rhombohedral Sn2Nb3Ti3 (R32, #155); DFT (r2SCAN) (remark: the magnetic order is undecided); largest local moment: 0.35 μB; saturation magnetization: 0.14 T; absolute spin polarisation at the Fermi level: 9 %; energy of the lowest non-ferromagnetic order relative to the ferromagnetic state: 5 meV per magnetic atom
triclinic CaPO3F·2H2O (P-1, #2); HSE06+D3; total magnetic moment per atom: 0.00 μB per atom